Computed values

PtRuScSn(100) surface (space group I4̄m2), 10.7 Å thick film by vdW-DF3-opt1 => calculated band gap 0.00 eV
CoNiCu2 (space group P-6m2), (11-20) surface, 4.9 Å film by PBEsol => calculated band gap 0.00 eV